{"formula": "LaMgPdSi₂", "sg": "I4̄m2", "case": "(100) surface plane, d_slab = 10.4 Å", "xc": "r2SCAN meta-GGA", "surface energy [J/m2]": 1.4}
{"formula": "KCNS", "sg": "Pbcm", "case": "(010) surface, 13.1 Å film", "xc": "revTPSS", "remark": "doubtful: it includes the strain energy of another functional's geometry", "surface energy [J/m2]": 0.1}